Calculations on Fr₂AgTaS₄ (Fddd) with HSEsol yield a computed band gap of 3.45 eV. With r2SCAN meta-GGA, we obtain for hcp MoH a shear modulus of 153 GPa and a Young's modulus of 388 GPa. With HSE06 hybrid DFT, we obtain for Ba₂PtO₂ (I4/m) a magnetic moment of 0.00 μB per atom. Calculations on Pb₂ThSi₂O₈ (P3) with r2SCAN meta-GGA yield a volume of 15.3 Å³ per atom. Calculations on NaTlFe2O6 (R3) with r2SCAN+U yield a formation energy of -1.25 eV per atom. Calculations on In₂SiCl₆ (Fm3̄m) with a fit to the RPA's screening (on r2SCAN's bands) yield an inverse range of the screening of 1.25 Å⁻¹. With an optimally tuned hybrid (PBE-based, with a spin-orbit correction), we obtain for KAgThS3 (Cmcm) a computed excess of the least direct gap over the band gap, by the optimally tuned hybrid of 0.04 eV. Calculations on Ba₂Mg(BO₃)₂ (R3̄m) with r2SCAN meta-GGA yield a density of 5.05 g/cm³, an energy above competing phases of -32 meV/atom and a cohesive energy of 6.22 eV/atom.